Simulation summary

Formula; Case; Method; Remark; Shortest bond length Ta-Cl [Å]; Longest bond length Ta-Cl [Å]; Bond length Ta-O (to the surface) [Å]; Height above the adsorbate-free surface's top heavy atom [Å]
bare MgO(100); Ta atom (bonded to 5 Cl, and to O of the surface) of intact adsorbed TaCl5, coverage 0.71 per nm²; r2SCAN+rVV10; a bond of the surface opens; 2.34; 2.39; 1.93; 2.6